crystal  system  functional  remark  thermochemical threshold energy at 0 K [eV]
gas-phase dissociative electron attachment e⁻ + RuH(iPr-amd)(CO)2 → RuH(CO)2 + iPr-amd⁻  iPr-amd: N,N'-diisopropylacetamidinato  B2GP-PLYP-D3(BJ)//ωB97X-D3(BJ)  not checked against measurements  2.71
gas-phase dissociative ionization e⁻ + SeH(NEt2) → Se(NEt2) + H⁺ + 2 e⁻  -  PBE0-D3(BJ)//ωB97X-D3(BJ)  not checked against measurements  16.23
gas-phase dissociative ionization e⁻ + Cr(CO)4(CNMe) → Cr(CO)3(CNMe) + CO⁺ + 2 e⁻  CNMe: methyl isocyanide  ωB97M-V//ωB97X-D3(BJ)  -  15.75
Y(i-C3H7)Cl2(g) + e⁻ → YCl2⁻(g) + i-C3H7(g)  -  CCSD(T)//ωB97X-D3(BJ)  not checked against measurements  1.02